Calculated properties

antipolar Pbca phase of HfO2 with Ba substituted on 3.12% of the cation sites and 1.56% of the O sites vacant for charge compensation, +1% biaxial strain relative to the polar phase's (111) plane, lowest-energy orientation for this phase, one Hf31BaO63 SQS cell by r2SCAN (remark: not checked against measurements) => shortest lattice parameter of the pseudocubic cell 5.050 angstrom, intermediate edge length of the pseudocubic cell 5.112 angstrom, longest cell edge in the pseudocubic setting 5.282 angstrom
Sc,Ta:HfO2, orthorhombic Pbcn, 6.25% Sc + 6.25% Ta on cation sites, fully relaxed, single Hf28Sc2Ta2O64 SQS by r²SCAN+rVV10 (remark: not checked against measurements) => shortest lattice parameter of the pseudocubic cell 4.885 angstrom, intermediate edge length of the pseudocubic cell 5.196 angstrom, longest cell edge in the pseudocubic setting 5.710 angstrom
tetragonal (P42/nmc) ZrO2, clamped to the polar phase's (001) plane at -2% biaxial strain, in its own lowest orientation by PBEsol (remark: not checked against measurements) => shortest lattice parameter of the pseudocubic cell 4.950 angstrom, intermediate edge length of the pseudocubic cell 5.106 angstrom, longest cell edge in the pseudocubic setting 5.152 angstrom
monoclinic (P21/c) Hf0.5Zr0.5O2 with Ba on 3.12% of the cation sites and compensating vacancies on 1.56% of the O sites, clamped to the polar phase's (001) plane at +2% biaxial strain, in its own lowest orientation, one quasi-random Zr16Hf15BaO63 cell by LDA (remark: not checked against measurements) => shortest lattice parameter of the pseudocubic cell 5.099 angstrom, intermediate edge length of the pseudocubic cell 5.103 angstrom, longest cell edge in the pseudocubic setting 5.321 angstrom
Gd-substituted m-phase ZrO2 (P21/c) with a Gd cation fraction of 6.25% and a compensating O-vacancy fraction of 1.56%, +2% biaxial strain relative to the polar phase's (111) plane, lowest-energy orientation for this phase, one Zr30Gd2O63 SQS cell by LDA (remark: not checked against measurements) => shortest lattice parameter of the pseudocubic cell 4.961 angstrom, intermediate edge length of the pseudocubic cell 5.093 angstrom, longest cell edge in the pseudocubic setting 5.310 angstrom
polar orthorhombic (Pca21) ZrO2 with Sr on 3.12% of the cation sites and compensating vacancies on 1.56% of the O sites, clamped to the polar phase's (001) plane at -2% biaxial strain, in its own lowest orientation, one quasi-random Zr31SrO63 cell by r2SCAN (remark: not checked against measurements) => shortest lattice parameter of the pseudocubic cell 4.976 angstrom, intermediate edge length of the pseudocubic cell 5.191 angstrom, longest cell edge in the pseudocubic setting 5.317 angstrom
t-Hf0.5Zr0.5O2 (space group P42/nmc) co-doped with 12.5% Al and 6.25% Ce on cation sites plus 3.12% compensating V_O per O site, fully relaxed, single Hf13Zr13Al4Ce2O62 SQS by HSE06 (remark: not checked against measurements; the tetragonal cell is distorted, and is tetragonal only on average) => shortest lattice parameter of the pseudocubic cell 5.073 angstrom, intermediate edge length of the pseudocubic cell 5.078 angstrom, longest cell edge in the pseudocubic setting 5.215 angstrom
nitrogen-doped ZrO2, monoclinic P21/c polymorph, 3.12% anion-site substitution, 1.56% of O sites vacant as compensation, lattice-matched to the (111) plane of the polar phase at 0% biaxial strain, in its own lowest-energy orientation, Zr32O61N2 supercell by r2SCAN (remark: not checked against measurements; the monoclinic phase is strongly distorted) => shortest lattice parameter of the pseudocubic cell 5.112 angstrom, intermediate edge length of the pseudocubic cell 5.204 angstrom, longest cell edge in the pseudocubic setting 5.421 angstrom
tetragonal (P42/nmc) ZrO2 with Y on 12.5% of the cation sites and compensating vacancies on 3.12% of the O sites, clamped to the polar phase's (111) plane at 0% biaxial strain, in its own lowest orientation, one quasi-random Zr28Y4O62 cell by LDA (remark: not checked against measurements) => shortest lattice parameter of the pseudocubic cell 5.087 angstrom, intermediate edge length of the pseudocubic cell 5.092 angstrom, longest cell edge in the pseudocubic setting 5.101 angstrom
Ca-substituted m-phase Hf0.5Zr0.5O2 (P21/c) with a Ca cation fraction of 3.12% and a compensating O-vacancy fraction of 1.56%, -3% biaxial strain relative to the polar phase's (001) plane, lowest-energy orientation for this phase, one Zr16Hf15CaO63 SQS cell by r²SCAN+rVV10 (remark: not checked against measurements) => shortest lattice parameter of the pseudocubic cell 4.894 angstrom, intermediate edge length of the pseudocubic cell 5.095 angstrom, longest cell edge in the pseudocubic setting 5.407 angstrom
antipolar Pbca HfO2 co-doped with 6.25% Al and 6.25% Sc on the cation sublattice and charge-compensated by 3.12% vacancies on the O sublattice, fully relaxed, single Hf28Al2Sc2O62 SQS by PBEsol (remark: not checked against measurements) => shortest lattice parameter of the pseudocubic cell 4.988 angstrom, intermediate edge length of the pseudocubic cell 5.030 angstrom, longest cell edge in the pseudocubic setting 5.180 angstrom
antipolar orthorhombic (Pbca) HfO2 with Ta on 3.12% of the cation sites and N on 1.56% of the anion sites, stress-free, one quasi-random Hf31TaO63N cell by r2SCAN (remark: not checked against measurements) => shortest lattice parameter of the pseudocubic cell 5.003 angstrom, intermediate edge length of the pseudocubic cell 5.061 angstrom, longest cell edge in the pseudocubic setting 5.226 angstrom
tetragonal (P42/nmc) Hf0.5Zr0.5O2 with C on 3.12% of the cation sites, stress-free, one quasi-random Zr16Hf15CO64 cell by r²SCAN+rVV10 (remark: not checked against measurements; the tetragonal cell is distorted, and is tetragonal only on average) => shortest lattice parameter of the pseudocubic cell 5.074 angstrom, intermediate edge length of the pseudocubic cell 5.082 angstrom, longest cell edge in the pseudocubic setting 5.203 angstrom
tetragonal (P42/nmc) ZrO2 doped with 12.5 at.% Si (cation basis), fully relaxed, single Zr28Si4O64 SQS by PBEsol (remark: not checked against measurements; the tetragonal cell is distorted, and is tetragonal only on average) => shortest lattice parameter of the pseudocubic cell 5.030 angstrom, intermediate edge length of the pseudocubic cell 5.040 angstrom, longest cell edge in the pseudocubic setting 5.228 angstrom
Yb-substituted m-phase HfO2 (P21/c) with an Yb cation fraction of 18.8% and a compensating O-vacancy fraction of 4.69%, fully relaxed, single Hf26Yb6O61 SQS by r²SCAN+rVV10 (remark: not checked against measurements) => shortest lattice parameter of the pseudocubic cell 5.157 angstrom, intermediate edge length of the pseudocubic cell 5.188 angstrom, longest cell edge in the pseudocubic setting 5.301 angstrom
tetragonal (P42/nmc) ZrO2 with N on 3.12% of the anion sites and H on 3.12% of the anion sites, Zr32O60N2H2 supercell, cell shape and volume relaxed to zero stress by r2SCAN (remark: not checked against measurements) => shortest lattice parameter of the pseudocubic cell 5.089 angstrom, intermediate edge length of the pseudocubic cell 5.096 angstrom, longest cell edge in the pseudocubic setting 5.208 angstrom